Simulation summary

Calculations on Bi2FePd3O8 (P-1) with r2SCAN+U yield an absolute local spin moment on Fe including SOC of 3.93 μB and a total ms (with SOC) of 4.85 μB per formula unit.
Calculations on Fr2ZnF6 (Fm-3m) with r²SCAN yield an absolute local spin moment on Zn including SOC of 0.44 μB and an absolute local spin moment on F including SOC of 0.25 μB.
Calculations on CsK2Yb(PO4)2 (P-3m1) with r²SCAN yield an absolute local spin moment on Yb including SOC of 0.85 μB and a total ms (with SOC) of 0.92 μB per formula unit.